| crystal | system | theory | remark | Cr 2p3/2 XPS peak position on a binding-energy scale zeroed at the adsorbate-free surface's vacuum level and calibrated with one measured line [eV] |
|---|---|---|---|---|
| bare Si(100) slab with p(2×2) dimer buckling | Cr atom (bonded to 6 C) of intact adsorbed Cr(CO)6, θ = 0.85 nm⁻² | r2SCAN ΔSCF on r2SCAN+rVV10 geometries | its lab check passed, but had no case like this; its calibration, in a metal, may not carry over; less sure, as electrons probably drifted into a level that the hole pulls down; less sure for a transition metal in a compound | 580.14 |